First-principles data

According to DD-PBE0 on HSE06 geometries, Ge substituting for N (Ge$_{\mathrm{N}}$) in β-Si$_{3}$N$_{4}$ (P6$_{3}$/m) (charge 0, spin 1/2, on the N site with 3 Si at a mean 1.73 Å, about C3h symmetry, nucleus: N with 3 Si at 1.73 Å, 5.77 Å from the atom with the most spin, mean of 2 alike) (remark: this charge is never the stable one) has a ¹⁴N Fermi contact hyperfine constant of 0.56 MHz, an axial part b of the ¹⁴N hyperfine interaction (A∥ = a$_{iso}$ + 2b) of 0.23 MHz, a ¹⁴N quadrupole coupling constant e²qQ/h of -2.33 MHz and a local spin population from Voronoi analysis of 0.004 electrons.